Simulation summary

BaCuO2 (space group P4/mmm) by r2SCAN meta-GGA => modulus of the copper nuclear quadrupole coupling e²Qq/h 2.27 MHz, highest Cu NQR frequency 1.13 MHz, principal EFG component V$_{zz}$ at the O site 14.0 ×10²¹ V/m², O quadrupolar asymmetry parameter η$_Q$ 0.51, modulus of the oxygen nuclear quadrupole coupling e²Qq/h 8.67 MHz, highest O NQR frequency 2.48 MHz
KLiTcF$_6$ (space group P$\bar{3}$1c) by r2SCAN meta-GGA => separation of the two highest valence bands in the VBM spin channel 0.00 eV, absolute energy difference between the majority- and minority-spin VBMs 2.84 eV
GeSiSe$_3$ (space group C2/m) by r2SCAN+rVV10 => linear pressure coefficient of E$_g$ -49.4 meV/GPa, calculated hydrostatic deformation potential of the gap (dE_g/dlnV) 1.02 eV, calculated V(∂E$_g$^dir/∂V) 0.76 eV, bulk modulus (K) 20.6 GPa
KLi2AsO4 (space group I-42m) by r2SCAN meta-GGA => average Bader volume per K atom 16.7 Å³, average Bader volume per Li atom 3.5 Å³, average Bader volume per As atom 7.7 Å³, average Bader volume per O atom 16.9 Å³
Sr2SiF8 (space group C2/m) by HSE06 hybrid DFT => calculated energy band gap 8.94 eV
TaMn$_3$Pt$_{12}$ (space group P4/mmm) by r2SCAN + SOC => magnetocrystalline anisotropy energy per unit volume -0.55 MJ/m³, magnetocrystalline anisotropy energy -0.28 meV per magnetic atom, magnetic polarization J (spin only) 0.67 T
SrAg$_2$InSe$_4$ (space group I$\bar{4}$2m) by r2SCAN+rVV10 => spectral reflectance R(λ) at 450 nm 30 %, spectral reflectance R(λ) at 550 nm 28 %, spectral reflectance R(λ) at 633 nm 25 %, spectral reflectance R(λ) at 650 nm 24 %
Ni$_2$NbBO$_6$ (space group Pnma) by r2SCAN+U => average Bader volume per Ni atom 8.8 Å³, average Bader volume per Nb atom 9.4 Å³, average Bader volume per B atom 1.2 Å³, average Bader volume per O atom 11.6 Å³
TlNpBr4 (space group C2/c) by r2SCAN+rVV10 => formation energy from the elements -1.54 eV per atom
FrPaO$_3$ (space group Pm$\bar{3}$m) by r2SCAN + SOC => valence-band split-off energy 1.64 eV, valence-band spin splitting Δ$_v$ 0.00 meV, valence-band spin-splitting coefficient α 0.00 eV Å, SOC-induced conduction-band spin splitting 0.00 meV, conduction-band spin-splitting coefficient α 0.00 eV Å
La$_3$PdO$_6$ (space group R$\bar{3}$) by r2SCAN meta-GGA => elastic stiffness constant C$_{15}$ 4.7 GPa
NiAgAu (space group P4/nmm) by r2SCAN meta-GGA => ε″ (interband, 0.5 eV) 40, ε″ (interband, 0.75 eV) 32, ε″ (interband, 1 eV) 30, ε″ (interband, 1.25 eV) 26, ε″ (interband, 1.5 eV) 22, ε″ (interband, 2 eV) 12
Pm(SO4)F (space group Pnma) by r2SCAN meta-GGA => hole effective mass along the a axis 9.5 m₀, m*$_h$,∥c 14 m₀, b-axis hole effective mass 27 m₀
GeOSe (space group C2) by r2SCAN+rVV10 => compression modulus 20 GPa
Y$_2$NiGaGe$_5$ (space group Amm2) by r2SCAN meta-GGA => average Bader volume per Y atom 15.5 Å³, average Bader volume per Ni atom 15.0 Å³, average Bader volume per Ga atom 16.0 Å³, average Bader volume per Ge atom 22.2 Å³
RbHIF$_7$ (space group P$\bar{1}$) by HSE06 hybrid DFT => calculated smallest direct gap 6.50 eV, calculated E$_g$ (with SOC) 6.10 eV, calculated spin-orbit-corrected direct band-gap energy 6.13 eV